First-principles data

With r²SCAN with HSE06 band edges, we obtain for a RhGa contact on SiGe(001) (remark: this method failed its lab check) an electron barrier of 0.75 eV and a hole barrier of 0.29 eV.
Calculations on Tb on InAs(001) with r²SCAN with HSE06 band edges (remark: this method failed a lab check: a barrier's change between two contacts on one III–V crystal; this method failed a lab check: a barrier's change between two nitrides or other such compounds on Si or Ge; 4f levels left out) yield an electron barrier of -0.69 eV and a hole barrier of 0.94 eV.
With r²SCAN+rVV10 with HSE06 band edges, we obtain for NbP(001) [I41md]/GeS(001) [Pnma] (remark: this method failed a lab check: a barrier's change between two metals on one substrate) an electron barrier of 1.12 eV and a hole barrier of 0.57 eV.
With r²SCAN+rVV10 with HSE06 band edges, we obtain for RuAl(110) [Pm-3m]/Hf2N2S(01-11) [P-3m1] (remark: this method failed a lab check: a barrier's change between two metals on one substrate) an electron barrier of 0.31 eV and a hole barrier of 1.44 eV.
Calculations on a Ti contact on α-Ga2O3(11-20) with r²SCAN with HSE06 band edges (remark: this method failed its lab check) yield an electron barrier of 0.40 eV and a hole barrier of 4.22 eV.
Calculations on a FeB4 contact on AlGaN2(0001) with r²SCAN with HSE06 band edges (remark: this method failed its lab check) yield an electron barrier of 1.54 eV and a hole barrier of 2.64 eV.
Calculations on Sb_Si substitutional impurity at the HfSi2(010)∥Si(001) interface (incorporated dose: 1.69x10^14 at/cm2) with r2SCAN (remark: an idealized interface; this method failed its lab check) yield an electron barrier of 0.10 eV and a hole barrier of 0.68 eV.
Calculations on a RuAl(110) contact to monolayer phosphorene with r²SCAN+rVV10 with HSE06 band edges (remark: the sheet didn't stay whole; this method failed a lab check: a barrier's change between two contacts, against spectra) yield an electron barrier of 0.393 eV and a hole barrier of 1.124 eV.
With r²SCAN with HSE06 band edges, we obtain for TaC on AlGaAs2(001) (remark: this method failed a lab check: a barrier's change between two contacts on one III–V crystal; this method failed a lab check: a barrier's change between two nitrides or other such compounds on Si or Ge) an electron barrier of 0.47 eV and a hole barrier of 1.26 eV.
Calculations on Hf(10-10) [P63/mmc]/Y2SiO5(20-1) [C2/c] with r²SCAN+rVV10 with HSE06 band edges (remark: this method failed a lab check: a barrier's change between two metals on one substrate) yield an electron barrier of 1.47 eV and a hole barrier of 5.09 eV.
Calculations on I4/mcm W2B(001) on F-43m GaAs(100) with r²SCAN+rVV10 with HSE06 band edges (remark: this method failed a lab check: a barrier's change between two metals on one substrate) yield an electron barrier of 1.04 eV and a hole barrier of 0.26 eV.
With HSE06, we obtain for interfacial germanium impurity on silicon lattice sites, TiN(001) on Si(001) (incorporated dose: 1.35x10^14 at/cm2) (remark: an idealized interface; the same calculation in r2SCAN failed its lab check) an electron barrier of 0.67 eV and a hole barrier of 0.48 eV.
Calculations on a ScNi contact on Ge(111) with r²SCAN with HSE06 band edges (remark: this method failed its lab check) yield an electron barrier of 0.30 eV and a hole barrier of 0.35 eV.
Calculations on Mo(110) [Im-3m]/SiC(110) [F-43m] with r²SCAN+rVV10 with HSE06 band edges (remark: this method failed a lab check: a barrier's change between two metals on one substrate) yield an electron barrier of 0.29 eV and a hole barrier of 1.93 eV. When Mo on SiC (4H) is measured, the Schottky barrier for electrons is 1.08 eV ((0001) face, n-type, as-deposited contact, C-V). When Mo on SiC (6H) is measured, the Schottky barrier for holes is 1.6 eV (300 K, p-type, I-V).
With r²SCAN with HSE06 band edges, we obtain for a NiSi contact on In2AsP(110) (remark: this method failed a lab check: a barrier's change between two contacts on one III–V crystal; this method failed a lab check: a barrier's change between two nitrides or other such compounds on Si or Ge) an electron barrier of -0.13 eV and a hole barrier of 0.88 eV.
Calculations on a ZrGe contact on 3C-SiC(110) with r²SCAN with HSE06 band edges (remark: this method failed its lab check) yield an electron barrier of 0.50 eV and a hole barrier of 1.72 eV.
Calculations on a ScIn3 contact on Ga2AsP(110) with r²SCAN with HSE06 band edges (remark: this method failed its lab check) yield an electron barrier of 1.00 eV and a hole barrier of 0.81 eV.
Calculations on 4H-SiC covered by Al0.8Lu0.2O1.5 with r²SCAN with hybrid band edges (remark: a learned potential made the glass; this method failed a lab check: barrier for electrons) yield an electron barrier of 1.073 eV.
Calculations on type-A NiSi2 contact on Si(111), NiSi2(111)∥Si(111), with Al dopant atoms on interfacial Si sites (incorporated dose: 1.95x10^14 at/cm2) with r2SCAN (remark: an idealized interface; this method failed its lab check) yield an electron barrier of 0.61 eV and a hole barrier of 0.17 eV.
Calculations on Pm-3m Pd3Sn(111) on P21 Te2O5(001) with r²SCAN+rVV10 with HSE06 band edges (remark: this method failed a lab check: a barrier's change between two metals on one substrate) yield an electron barrier of 0.65 eV and a hole barrier of 2.69 eV.
Calculations on Pnma TiSi(210) on P-62m SrP(10-10) with r²SCAN+rVV10 with HSE06 band edges (remark: this method failed a lab check: a barrier's change between two metals on one substrate) yield an electron barrier of 0.21 eV and a hole barrier of 0.92 eV.
With r²SCAN+rVV10 with HSE06 band edges, we obtain for Cmcm BaPd(010) on P-6m2 GaSe(0001) (remark: this method failed a lab check: a barrier's change between two metals on one substrate) an electron barrier of 0.03 eV and a hole barrier of 1.75 eV.
With r²SCAN with hybrid band edges, we obtain for amorphous P0.7Ga0.3O1.89N0.21 on 4H-SiC (remark: a learned potential made the glass; this method failed a lab check: barrier for electrons) an electron barrier of 3.363 eV.
With r²SCAN+rVV10 with HSE06 band edges, we obtain for ScS(100) [Fm-3m]/BaAu2P4(111) [Fddd] (remark: this method failed a lab check: a barrier's change between two metals on one substrate) an electron barrier of 0.30 eV and a hole barrier of 0.47 eV.